Simulation summary

formula & space group & system & method & remark & ⁹¹Zr anisotropic hyperfine coupling constant b (A∥ = a + 2b) [MHz] \\
\hline
m-ZrO2 & - & Zr_i center, charge +1, spin 1/2, about C1 symmetry, nucleus: Zr with 7 O at 2.05 to 2.28 Å, 5.32 Å from the atom with the most spin & DD-PBE0 on HSE06 geometries & hardly checked against measurements for such a metal; the orbital term is left out, and may be large; the isotropic part lacks core polarization & -0.50 \\
ordered Hf0.5Zr0.5O2 & No. 7 & F_O–H_i center, polar orthorhombic phase, Hf and Zr in alternate (001) planes, charge +1, spin 1/2, on the O site with 1 Hf and 2 Zr at a mean 2.11 Å, about C1 symmetry, nucleus: Zr with 7 O at 2.07 to 2.21 Å, 3.34 Å from the atom with the most spin & r²SCAN on HSE06 geometries & hardly checked against measurements for such a metal; this charge is never the stable one; the orbital term is left out, and may be large; the isotropic part lacks core polarization; in a test radical the isotropic part was over 25% off the all-electron value & -2.87 \\